Calculated properties

Nb diffusion along the (11-21)[1-100] symmetric tilt grain boundary in hcp Ru
functional: RPBE
remark: the same calculation in r2SCAN missed its lab check
energy difference between substitutional Nb and the most stable state of Nb there: 0.00 eV
energy of the Nb_Ru–V_Ru pair relative to the most stable Nb state there: 1.54 eV